Calculated properties

We ran r2SCAN on a (10-1)-oriented surface of larnite (dicalcium silicate) (2 O termination above O, from the bulk band edges) and found that its IP is 6.15 eV.
When the (130) surface of SrSc2O4 (Cmcm) (ending in SrO over 2 O, from the bulk band edges) is calculated with HSE06, the IP is 5.47 eV.
We ran HSE06 on a GaScBa2O5(121) slab (Imma) (Sc2O3 termination above O, from the bulk band edges) and found that its IP is 5.90 eV.
We ran HSE06 on an Al3O3N(001) slab (Pnma) (half a layer of Al2O4 termination above Al, from the bulk band edges) and found that its IP is 8.87 eV.
When a Sr3P4(010) slab (Fdd2) (SrP termination above SrP2, from the bulk band edges) is calculated with HSE06, the IP is 3.69 eV.
When a Cu2Ag2TeO6(110) slab (C2/m) (Cu termination above 2 O, from the bulk band edges) is calculated with HSE06, the IP is 6.35 eV.
When an antiperovskite PbCa3O(100) slab (Pm-3m) (half a layer of Ca2O termination above CaPb, from the bulk band edges) is calculated with r2SCAN (remark: The ionisation energy lies outside the usual range, so it may be wrong), the IP is 1.70 eV.
When a BeCd4Se5(210) slab (I-4) (Se termination above Cd4BeSe3, from the bulk band edges) is calculated with HSE06, the IP is 6.31 eV.
We ran HSE06 on the (112) surface of Ba2Ca2BiSbS (I4mm) (ending in half a plane of Ca over Ba and Bi, from the bulk band edges) and found that its IP is 2.88 eV.
We ran HSE06 on an Au2SrP4(013) slab (Fddd) (P termination above P and SrAu2, from the bulk band edges) and found that its IP is 4.43 eV.
When the (110) surface of Ba4HfTi3O12 (I4mm) (ending in half a plane of O over Ba2Ti2O2, from the bulk band edges) is calculated with HSE06, the IP is 6.78 eV.
When a Mg2PN3(100) slab (Cmc21) (Mg termination above N, from the bulk band edges) is calculated with r2SCAN, the IP is 3.79 eV.
When a Cu2BiO4(110) slab (I41/a) (half a layer of Bi termination above O, from the bulk band edges) is calculated with r2SCAN, the IP is 5.26 eV.
When a stannous sulfate(101) slab (Pnma) (half a layer of Sn termination above 2 O, from the bulk band edges) is calculated with HSE06, the IP is 7.10 eV.
When the (001) surface of KVO2(SO4)·3H2O (P21) (ending in OH over O, from the bulk band edges) is calculated with r2SCAN, the IP is 7.66 eV.
When an Al2SbP(001) slab (I-42d) (half a layer of Al termination above SbP, from the bulk band edges) is calculated with HSE06, the IP is 5.87 eV.
We ran HSE06 on a Bi2Ba3Se6(001) slab (C2/m) (half a layer of Se termination above Bi, from the bulk band edges) and found that its IP is 5.50 eV.
We ran HSE06 on a Ti4Pb2O9F2(110) slab (C2/m) (Pb termination above O, from the bulk band edges) and found that its IP is 7.11 eV.
We ran r2SCAN+rVV10 on a (10-10)-oriented surface of cinnabar (mercury sulfide) (half a layer of S termination above Hg, from the bulk band edges) and found that its IP is 6.09 eV. In the lab, HgS (phase not stated) shows an ionisation energy of 5.9 eV (photoelectric threshold).
When a C24H22Na2O12P4(110) slab (P-1) (H (out of H3C2PO) termination above 2 O, HO, half a layer of H, half a layer of H, HC, P, H2C2PO (out of H3C2PO) and C, from the bulk band edges) is calculated with HSE06, the IP is 7.42 eV.
We ran HSE06 on a dibarium trisilicate(001) slab (P21) (O termination above Ba, from the bulk band edges) and found that its IP is 6.36 eV.
We ran r2SCAN+U on a Sc2MnTeO8(112) slab (Cmmm) (4 O termination above MnSc2Te, from the bulk band edges) and found that its IP is 6.96 eV.
We ran HSE06 on a strontium bismuth tantalate(101) slab (I4/mmm) (half a layer of O termination above Sr, from the bulk band edges) and found that its IP is 5.62 eV.
We ran HSE06 on a C9H10AgNO2(011) slab (P21) (half a layer of H termination above H, from the bulk band edges) and found that its IP is 5.83 eV.